DFT results

In3NbTe2 (space group I4/mmm) by PBEsol+DMFT → maximum PM-phase persistent d-shell moment 0.692 μ_B, instantaneous d-shell moment (maximum over sites) 1.912 μ_B, m*/m_band 1.258
InGa2P2As (space group I-4m2) by SCAN → calculated minimum vertical band gap 1.023 eV